DFT results

According to DD-RSH-CAM, C replacing Se (C(Se)) in wurtzite cadmium selenide has a zero phonon line (hole capture at charge -1) of 1.13 eV, a relaxation energy (hole capture at charge -1) of 0.50 eV, a mean phonon energy (hole capture at charge -1) of 19 meV, a lower bound on the Huang Rhys factor (hole capture at charge -1) of 26.3, a classical barrier to nonradiative capture (hole capture at charge -1) of 0.20 eV and an emission peak if radiative (hole capture at charge -1) of 0.63 eV.
According to r2SCAN with semicore states, an In atom (bonded to 6 O at 2.10 to 2.42 Å) in InGaZnO4 (amorphous, low density, 4.75 g/cm³) (defect-free, quenched sample 1) (remark: such values missed their lab check, which had only other elements; a learned potential made the glass) has a quadrupole coupling C_Q of ¹¹⁵In of 215 MHz.
At the PBEsol + transition-state theory with r2SCAN vibrations level, RuSi in Pm-3m (stoichiometric crystal) (remark: the same calculation in r2SCAN missed its lab check on diffusion in compounds; a lower path may exist) shows a Arrhenius activation energy at 300 °C of the net-transport (not tracer) diffusivity of Si of 2.84 eV, a log10 of the net-transport (not tracer) diffusivity of Si in cm²/s at 100 °C of -38.7, a log10 of the net-transport (not tracer) diffusivity of Si in cm²/s at 300 °C of -25.3 and a log10 of the net-transport (not tracer) diffusivity of Si in cm²/s at 400 °C of -21.6.
According to ωB97M-V without VV10//ωB97X-D3(BJ), gaseous LuCl (name: lutetium monochloride) (remark: not checked against measurements) has a mean static electronic polarizability of 15.6 Å³.
According to RPBE on r2SCAN+rVV10 geometries, an orthorhombic (Pca2_1) HfO2(001) ferroelectric capacitor with O-terminated RuO2(100) electrodes at zero bias (8 cation planes thick, rutile RuO2 strained to fit the film, abrupt single-domain model, polarization counted from cubic fluorite) (remark: not checked against measurements; an electrode reconstructed; sensitive to spin) has an out-of-plane electric field in the film (negative if it opposes the polarization) of -8.9 MV/cm.
According to HSE06+rVV10 on r2SCAN+rVV10 geometries, one V atom on free-standing pristine monolayer 1T-TiS2 (remark: not checked against measurements) has a barrier to pass through the sheet from where it lands of 2.10 eV.
At the PBEsol on r2SCAN geometries level, vacancy-mediated Na diffusion in titanium trialuminide in I4/mmm, #139 (on Al's site, paired with a vacancy of Al) (remark: not checked against measurements; the host rearranges differently round the pair and the lone vacancy) shows a solute-vacancy binding energy (positive if they attract) of 0.07 eV.
At the ωB97M-V/SMD//B3LYP-D4 level, aqueous-phase H3PO4 attack cleaving the B–O linkage of a B(OH)2-OSi(OH)3 cluster representing borosilicate glass (2 further explicit waters, etchant at 1 mol/L, associative path) (remark: this method missed its lab check) shows an electronic energy of the reactant complex relative to the separated reactants of -51.5 kJ/mol, an electronic energy of the first transition state relative to the separated reactants (B-O forms) of -27.0 kJ/mol, an electronic energy of the first intermediate relative to the separated reactants (adduct) of -30.2 kJ/mol, an electronic energy of the second transition state relative to the separated reactants (H transfer) of -14.6 kJ/mol, an electronic energy of the second intermediate relative to the separated reactants (adduct) of -16.6 kJ/mol and an electronic energy of the third transition state relative to the separated reactants (B-O breaks) of -13.9 kJ/mol.
At the ωB97X-D3(BJ) level, gaseous 1-C6H12⁺ (doublet, cation of: 1-hexene) shows a Hirshfeld spin population on the CH group of 0.23 and a Hirshfeld spin population on the CH3 group of 0.02.
At the r2SCAN+rVV10 level, the reaction Mn* + 2 Cl* + 2 CO(g) → Mn vacancy + MnCl2(CO)2(g) at a top Mn atom (originally bonded to 5 Cl) on MnCl2(10-14) (1.58 nm² cell) (remark: not checked against measurements; another spin state is close in energy) shows an overall reaction energy per atom removed of 1.91 eV.
At the ωB97M-V//PBE0-D3(BJ) level, gaseous PtCl2(PMe3)2 shows a ground-state spin multiplicity of 1.
According to PBEsol ΔSCF on r2SCAN+rVV10 geometries, a C atom (in a molecule with no bond to the surface; bonded to H and 2 N; C-N 1.33 Å) of intact adsorbed 1,2,4-triazole on amorphous SiO2 with 4.1 OH groups/nm² (coverage 0.69 per nm²) (remark: not checked against measurements; one small patch, and a learned potential made the glass; the surface is metastable, as it has a lower form) has a core-level C 1s binding-energy shift (relative to C bonded to H and 2 N in gaseous triazole, 1.32 and 1.34 Å from its heavy neighbours) of 0.06 eV.
At the HSE06 ΔSCF on r2SCAN+rVV10 geometries level, a surface Si atom (bonded to 3 Si, and to C of the adsorbate; 2.0 Å below the adsorbate-free surface's top heavy atom) beside reacted InMe3 (split into C2H6ClIn (with Cl from the slab, with no bond to the surface) and CH3 (on Si)) on Si(111) with a full monolayer of Cl, one bound to each top Si atom (coverage 0.87 per nm²) (remark: its lab check passed, but had no case like this; other products may be lower) shows a core-level Si 2p3/2 binding energy (from the vacuum level of the adsorbate-free surface, calibrated to one measured line) of 105.23 eV and a core-level Si 2p3/2 binding-energy shift (relative to the substrate's own line) of 0.00 eV.
At the r2SCAN+rVV10 level, the reaction C3H9Si* + H2O → C3H10OSi + H* at a full inhibitor layer of (dimethylamino)trimethylsilane (bound by SiMe3(NMe2) + H* → SiC3H9* + C2H7N; 2.7 per nm²) on native oxide of molybdenum, modeled as amorphous MoO3 with 4.1 OH per nm² (1.46 nm² cell) (remark: this method missed its lab check on layers' densities and losses; one patch of a glass that a learned potential made) shows a reaction energy (from the separated reactants to the adsorbed products) of -0.35 eV, a reaction energy (from the separated reactants to the separated products) of 0.40 eV and a desorption energy of the gaseous product of 0.75 eV.
At the DFT-PBEsol level, HfO2:Ce (Pca2₁, Ce on 6.25% of cation sites) ((111) film at -3% biaxial strain, one quasi-random Hf30Ce2O64 cell, uniform polarization reversal with oxygen crossing the cation planes, through Pbcm) (remark: the same calculation in r2SCAN+rVV10 missed its lab check; real films switch at far lower fields) shows an intrinsic coercive field from the path's steepest slope (forward) of 18.3 MV/cm and an intrinsic coercive field from the path's steepest slope (backward) of 16.3 MV/cm.
According to optB88-vdW//r2SCAN+rVV10, bis(cyclopentadienyl)dimethylhafnium adsorbed on wurtzite CoO(0001) with 5.7 bridging OH per nm² (a model of native cobalt oxide) (1.40 nm² cell) (remark: not checked against measurements; this method nearly closes the oxide's gap) has a molecular adsorption energy (negative if bound) of -0.87 eV.